First-principles data

When Va_Zn^0 in ZnS (I-4m2, #119) (under -1% of biaxial strain in the (001) plane, 32-atom cell, S-rich) is calculated with PBEsol, the ΔEf is 2.38 eV.